Calculated properties

crystal  symmetry  case  functional  remark  E_form [eV per atom]  experimental value
HfInN₂  P4/nmm  2/2 superlattice  DFT-r2SCAN  -  -0.82  -
FeRuP₂  Imm2  -  DFT-PBEsol  -  -0.41  -
Fe₄Ti₂SiGe  P4/mmm  1/1 superlattice  SCAN+rVV10  doubtful: it includes the strain energy of another functional's geometry  -0.59  -
TaSe₂ (tantalum diselenide)  -  two-dimensional structure  rVV10  -  -0.60  -
Hf₂V₂FeRuNi₂  Pmm2  1/1 superlattice  PET-OMat-S (machine-learned potential)  -  -0.25  -
AgBi  Pmma  -  WC  doubtful: it includes the strain energy of another functional's geometry  0.05  -
TaW₃  Immm  -  DFT-r2SCAN  -  -0.09  -
LaScAg₂Cd₂P₄  P3m1  1/1 superlattice  BEEF-vdW  -  -0.58  -
GaInSeS  P3m1  -  TPSS  doubtful: it includes the strain energy of another functional's geometry  -0.54  -
InTe (indium monotelluride)  P6₃/mmc  -  DFT-r2SCAN  -  -0.38  InTe (I4/mcm): formation enthalpy = -17.2 kcal/mol (298 K)
HfTiAg₂  Pmm2  3/3 superlattice  DFT (LDA)  doubtful: it includes the strain energy of another functional's geometry  -0.10  -
Zr₄C  Pm-3m  -  PET-OMAD-S (machine-learned potential)  -  -0.31  -
CsBiTe₂  R3m  -  PET-OMat-S (machine-learned potential)  -  -0.62  -
CoB (cobalt monoboride)  Pnma  -  DFT-r2SCAN  -  -0.30  -
Sn₆TeSe  Pmm2  2/2 superlattice  DFT-PBEsol  doubtful: differences from other cells or methods may come from unequal k-meshes, smearings or other settings  -0.16  -
VSn  P6/mmm  -  r2SCAN-L  doubtful: it includes the strain energy of another functional's geometry  -0.03  -
HfNiCuAl  P-3m1  -  PET-OMat-S (machine-learned potential)  -  -0.50  -
TaIr₅  C2/m  -  OFR2  doubtful: it includes the strain energy of another functional's geometry  -0.36  -
CoPdPt₆Si₂Ge₂  Pm  1/1 superlattice  DFT-HSE06  -  -0.57  -
TaVPd  P2₁/m  2/2 superlattice  DFT-PBEsol  -  -0.19  -
La₄Se₃S₃  P-1  2/2 superlattice  DFT-PBEsol  -  -2.06  -
V₂IrRh  Cmmm  2/2 superlattice  DFT-HSE06  -  -0.66  -
Cr3Sn  P63/mmc  -  DFT-HSE06  -  0.98  -
CdHgRu4P2  Amm2  1 + 1 superlattice  DFT-PBEsol  -  -0.25  -
Er₂B₃C₂  Cmmm  -  SevenNet-0 (machine-learned potential)  -  -0.60  -
Ir2Co2SiGe  P4mm  1 + 1 superlattice  PET-OMat-S (machine-learned potential)  -  -0.24  -
MoCoRhAl₃  P4/mmm  1/1 superlattice  SevenNet-l3i5 (machine-learned potential)  doubtful: it relaxed to a cell whose proportions differ from the given one's by over 8%  -0.57  -
rock-salt ZnTe  Fm-3m  -  PET-OMat-S (machine-learned potential)  -  -0.18  ZnTe (F-43m): formation enthalpy = -28.1 kcal/mol (298 K)
CrFeIrPt  Pmm2  2/2 superlattice  MACE-MPA-0 (machine-learned potential)  not the ground state  -0.17  -
Sr4GeSi3  Pmm2  -  SCAN+rVV10  doubtful: it includes the strain energy of another functional's geometry  -0.57  -
NaCuMnTeSe  P3m1  1/1 superlattice  DFT (LDA)  doubtful: it includes the strain energy of another functional's geometry  -0.24  -
La₂AgAuIn₆  P4mm  2/2 superlattice  DFT-HSE06  -  -0.53  -